1. oxygen on the (0001) face of osmium subjected to +3% strain: r2SCAN (VASP, free layers: 2, k points: 12, layers: 4) O adsorption energy at 1/4 ML coverage -2.88 eV, differential O adsorption energy from 1/4 to 1/2 ML -2.29 eV, differential adsorption energy of oxygen on going from 1/2 to 1 monolayer -1.80 eV
2. O adsorbed on an Ir/Ru/Ir(111) sandwich structure strained by +1%: r2SCAN (VASP, free layers: 2, k points: 12, layers: 4, spin orbit: True) O adsorption energy at 1/4 ML coverage -1.64 eV, ω<sub>⊥</sub> of adsorbed O at θ = 1/4 ML 511 cm-1
3. Cu Σ5(210) grain boundary with S at interstitial site 1: PET-MAD (a learned potential) mean segregation energy ΔE<sub>seg</sub> per point defect -1.01 eV, E<sub>GB</sub> -0.17 J m-2, GB expansion e<sub>GB</sub> 1.27 Å
4. O on the Os(0001)-supported Rh monolayer with an interlayer of Ru: the mean of r2SCAN and BEEF-vdW O adsorption energy at 1/4 ML coverage -1.94 eV, differential O adsorption energy from 1/4 to 1/2 ML -1.30 eV, differential adsorption energy of oxygen on going from 1/2 to 1 monolayer -0.71 eV, adsorbate-induced work function change at 1/4 ML 0.52 eV, ω<sub>⊥</sub> of adsorbed O at θ = 1/4 ML 463 cm-1, swap energy of the two topmost layers of the oxygen-covered surface -0.016 eV atom⁻¹
5. a Σ11(332) grain boundary in W with B in hole 2 and O in hole 3 and Si for its roomy atom: LDA (CP2K, on a learned potential's structure) specific grain boundary resistance 1.506 fΩ m²
6. a Σ9(114) grain boundary in Mo with C in hole 3 and S for its tight atom: r2SCAN (CP2K, on a learned potential's structure, mesh ang: 28, transmission mesh ang: 130) specific grain boundary resistance 1.565 fΩ m²
7. As for Ge in the film (site 5, with 5 Ti, 1 Ge and 1 Si as neighbours) at a contact of amorphous Ti0.33(Si,Ge)0.67 on Si0.5Ge0.5, sample 2: r2SCAN (VASP, unrelaxed, k points: 4) segregation energy E<sub>seg</sub> from the bulk -1.05 eV, ΔSBH for electrons -0.053 eV
8. oxygen left on a one-atom-thick rhodium overlayer on the (111) face of platinum by an exposure of 3 L to O<sub>2</sub> at 350 K: r2SCAN (VASP) differential O adsorption energy at the final coverage -2.71 eV, integral adsorption energy per O atom -2.69 eV
9. formation of H<sub>3</sub>Si–BF–OH from BF and H<sub>3</sub>Si–OH by insertion: CCSD(T) at the basis limit binding energy E<sub>b</sub> of the complex 3.59 kJ/mol, ΔE‡_ins 34.94 kJ/mol, ΔE of reaction -228.55 kJ/mol
10. oxygen left on a one-atom-thick rhodium overlayer on the (0001) face of ruthenium by an exposure of 100 L to O<sub>2</sub> at 600 K: the mean of r2SCAN and BEEF-vdW (remark: a bulk oxide is more stable) differential O adsorption energy at the final coverage -1.01 eV, integral adsorption energy per O atom -1.63 eV
11. oxygen on the (0001) face of cobalt subjected to -3% strain: HSE06 (VASP) differential adsorption energy of oxygen on going from 1/2 to 1 monolayer 0.04 eV
12. chemisorbed oxygen on Ta(110) dosed at 350 K with 3 L of O<sub>2</sub>: kinetic Monte Carlo on the mean of r2SCAN and BEEF-vdW (remark: a saddle wasn't confirmed) O<sub>ads</sub> coverage 0.31 ML
13. As migration along the Si⁰-Si²⁺-O path at the Si(110)/SiO<sub>2</sub> interface (model E, entry 30, Si-Si bond length 2.35 Å, Si-O-Si bond angle 138°): HSE E<sub>m</sub> 1.30 eV
14. a Σ5(210) grain boundary in Mo: LDA (CP2K, unrelaxed, basis: double-ζ polarised, grid ry: 600, mesh ang: 28, transmission mesh ang: 130) specific grain boundary resistance 0.852 fΩ m²
15. H hopping along Si⁰-Si¹⁺-O at a thick Si(001)/SiO2 interface, model H (entry 29: Si-Si 2.36 Å, Si-O-Si 145°): HSE06 (CP2K, on relaxed structures, arrangements: 3) formation energy E<sub>f</sub> relative to the atom in bulk crystalline Si 0 eV
16. O<sub>2</sub> on +4%-strained Pt(111) at an oxygen coverage of 3/4 ML: r2SCAN (VASP, free layers: 2, k points: 12, layers: 4) ΔE‡(O<sub>2</sub> dissociation) 1.5 eV, O<sub>2</sub> dissociative chemisorption energy 0.28 eV, work function before O<sub>2</sub> adsorption 6.41 eV
17. B hopping along Si¹⁺-O-Si²⁺ at a thick rough Si(001)/SiO2 interface, model C (across 20: Si-O-Si 143°): PET-MAD (a learned potential) hop reaction energy (E<sub>FS</sub> − E<sub>IS</sub>) 0.440 eV
18. intergranular boundary parallel to (11-23) in Ru: LDA (CP2K, on a learned potential's structure) specific grain boundary resistance 0.62 fΩ m²
19. oxygen on -2%-strained Ru_ML/Pd(111): r2SCAN (our DFT code, free layers: 2, k points: 12, layers: 4) O adsorption energy at 1/4 ML coverage -3.20 eV
20. Σ7(123) molybdenum grain boundary containing an interstitial sulfur impurity at site 1: LDA (VASP, on a learned potential's structure, mesh ang: 32) mean segregation energy ΔE<sub>seg</sub> per point defect -2.53 eV, E<sub>GB</sub> -0.14 J m-2
21. chemisorbed oxygen on Ni(111) dosed at 300 K with 3 L of O<sub>2</sub>: BEEF-vdW (VASP) differential O adsorption energy at the final coverage -2.17 eV, integral adsorption energy per O atom -2.19 eV
22. oxidative addition of the FH<sub>2</sub>Si–Cl bond to CH(NH<sub>2</sub>): CCSD(T) (PySCF, basis: def2-TZVPD) binding energy E<sub>b</sub> of the complex 4.22 kJ/mol
23. Σ9(114) tungsten grain boundary containing an interstitial boron impurity at position 1: HSE06 (our DFT code, on a learned potential's structure, coarse mesh) mean segregation energy ΔE<sub>seg</sub> per point defect -4.19 eV, E<sub>GB</sub> -0.34 J m-2
24. O–Si⁴⁺–O migration pathway for Be around site 80 of amorphous SiO<sub>2</sub> sample A (Si–O–Si angles of 138° and 171°): HSE formation energy E<sub>f</sub> relative to the atom in bulk crystalline Si -0.11 eV, hop reaction energy (E<sub>FS</sub> − E<sub>IS</sub>) -0.170 eV
25. (21-30) GB in Ru interstitially doped with O at positions 1 and 2: r2SCAN (our DFT code, on a learned potential's structure, coarse mesh) mean segregation energy ΔE<sub>seg</sub> per point defect -2.06 eV, E<sub>GB</sub> -0.26 J m-2
26. P at film void site 3 (neighbors Ti ×4, Si ×4) in a-Ti<sub>0.50</sub>Si<sub>0.50</sub>/Si contact stack sample #17: r2SCAN (our DFT code, on VASP's structure) segregation energy E<sub>seg</sub> from the bulk -0.75 eV, ΔSBH for electrons 0.01 eV
27. Cu Σ11(332) grain boundary: r2SCAN (VASP, on a learned potential's structure, cutoff ev: 450, mesh ang: 45) E<sub>GB</sub> 0.793 J m-2
28. formation of H<sub>3</sub>Si–Al(CH<sub>3</sub>)–SiH<sub>3</sub> from Al(CH<sub>3</sub>) and H<sub>3</sub>Si–SiH<sub>3</sub> by insertion: CCSD(T) (Psi4, basis: cc-pV(T+d)Z) ΔE‡_ins 93.16 kJ/mol
29. (320) Σ13 coincidence-site-lattice boundary of iridium with an interstitial carbon atom in hole 1: r²SCAN GB expansion e<sub>GB</sub> 0.451 Å, specific grain boundary resistance 0.437 fΩ m²
30. Al for Ge in plane 3 (site 4, with 3 Ge and 1 Si as neighbours) at a contact of amorphous Ti0.62(Si,Ge)0.38 on Si0.5Ge0.5, sample 2: r²SCAN V<sub>doped</sub> − V<sub>undoped</sub> -1.35 Å^3, energy left over after taking out the dopant atom 0.0013 eV, residual volume change after dopant removal (absolute value) 0.24 Å^3
31. (H<sub>3</sub>C)<sub>3</sub>Si–OCH<sub>3</sub> + HF: CCSD(T) (Psi4, jul-cc-pV(D+d)Z) ΔE<sub>r</sub> -0.445 eV
32. Mo Σ3(112) grain boundary with O substituted at the loose site: r²SCAN mean segregation energy ΔE<sub>seg</sub> per point defect -1.76 eV, E<sub>GB</sub> -1.64 J m-2, GB expansion e<sub>GB</sub> 0.591 Å